First-principles data

Crystal & Symmetry & Theory & Result \\
\hline
strontium nickel niobium oxide (Sr$_{2}$NiNbO$_{6}$) & No. 87 & r2SCAN meta-GGA & width of the hyperbolic energy window 0.00 eV; C* 8; L* colour parameter 47; red–green coordinate a* -2; CIELAB yellow-blue coordinate b* -8; lowest of the three principal plasma energies 1.72 eV \\
lanthanum rhodium phosphide (La$_{3}$Rh$_{4}$P$_{4}$) & No. 71 & r2SCAN meta-GGA & width of the hyperbolic energy window 0.00 eV; C* 3; L* colour parameter 73; red–green coordinate a* 3; CIELAB yellow-blue coordinate b* 1; lowest of the three principal plasma energies 2.22 eV \\
titanium gallium carbide (Ti$_{4}$GaC$_{2}$) & No. 194 & r2SCAN+rVV10 & width of the hyperbolic energy window 0.00 eV; C* 5; L* colour parameter 73; red–green coordinate a* 3; CIELAB yellow-blue coordinate b* 4; lowest of the three principal plasma energies 1.35 eV \\
bismuth gallium telluride (Bi$_{4}$GaTe$_{7}$) & No. 164 & r2SCAN+rVV10 & width of the hyperbolic energy window 0.00 eV; C* 6; L* colour parameter 85; red–green coordinate a* -2; CIELAB yellow-blue coordinate b* -5; lowest of the three principal plasma energies 0.99 eV \\
intermetallic TaGa$_{2}$ & No. 65 & r2SCAN meta-GGA & width of the hyperbolic energy window 0.00 eV; C* 5; L* colour parameter 77; red–green coordinate a* 0.00; CIELAB yellow-blue coordinate b* 5; lowest of the three principal plasma energies 4.11 eV \\
Ni3Sn-type Ti$_{3}$In & - & r2SCAN meta-GGA & width of the hyperbolic energy window 0.00 eV; C* 1; L* colour parameter 77; red–green coordinate a* 1; CIELAB yellow-blue coordinate b* 0.0; lowest of the three principal plasma energies 1.87 eV \\
intermetallic VCo$_{4}$Ga$_{3}$ & No. 139 & r2SCAN meta-GGA & width of the hyperbolic energy window 0.22 eV; C* 4; L* colour parameter 77.8; red–green coordinate a* 1; CIELAB yellow-blue coordinate b* -4; lowest of the three principal plasma energies 1.26 eV \\
intermetallic Nd$_{2}$RuAl$_{3}$ & No. 194 & r2SCAN+rVV10 & width of the hyperbolic energy window 0.00 eV; C* 4; L* colour parameter 78; red–green coordinate a* -1; CIELAB yellow-blue coordinate b* 3; lowest of the three principal plasma energies 2.61 eV \\
zirconium thallium sulfide (Zr$_{3}$TlS) & No. 221 & r2SCAN meta-GGA & width of the hyperbolic energy window 0.00 eV; C* 4; L* colour parameter 79; red–green coordinate a* -1; CIELAB yellow-blue coordinate b* -4; lowest of the three principal plasma energies 3.24 eV \\
palladium tin telluride (Pd$_{5}$SnTe$_{2}$) & No. 139 & r2SCAN meta-GGA & width of the hyperbolic energy window 0.00 eV; C* 1; L* colour parameter 83; red–green coordinate a* -1; CIELAB yellow-blue coordinate b* 0.0; lowest of the three principal plasma energies 1.73 eV \\
palladium selenide (Pd$_{3}$Se$_{8}$) & No. 148 & r2SCAN meta-GGA & width of the hyperbolic energy window 0.00 eV; C* 4; L* colour parameter 70; red–green coordinate a* 0.00; CIELAB yellow-blue coordinate b* 4; lowest of the three principal plasma energies 2.77 eV \\
Th$_{2}$SI$_{2}$ & No. 166 & r2SCAN meta-GGA & width of the hyperbolic energy window 0.72 eV; C* 7; L* colour parameter 61; red–green coordinate a* 6; CIELAB yellow-blue coordinate b* 3; lowest of the three principal plasma energies 0.47 eV \\
titanium cadmium carbide (Ti$_{2}$CdC) & No. 194 & r2SCAN meta-GGA & width of the hyperbolic energy window 0.00 eV; C* 5; L* colour parameter 71; red–green coordinate a* 4; CIELAB yellow-blue coordinate b* -3; lowest of the three principal plasma energies 2.00 eV \\
Si$_{2}$TeSe & No. 6 & r2SCAN+rVV10 & width of the hyperbolic energy window 0.00 eV; C* 3; L* colour parameter 80; red–green coordinate a* -1; CIELAB yellow-blue coordinate b* 3; solar absorptivity of a planar surface 49 % \\
intermetallic Li$_{3}$IrIn$_{4}$ & No. 139 & r2SCAN+rVV10 & width of the hyperbolic energy window 0.00 eV; C* 6; L* colour parameter 75; red–green coordinate a* 2; CIELAB yellow-blue coordinate b* -6; lowest of the three principal plasma energies 3.86 eV \\
nickel indium antimonide (Ni$_{4}$InSb) & No. 187 & r2SCAN+rVV10 & width of the hyperbolic energy window 0.00 eV; C* 5; L* colour parameter 73.4; red–green coordinate a* -1; CIELAB yellow-blue coordinate b* 5; lowest of the three principal plasma energies 3.47 eV \\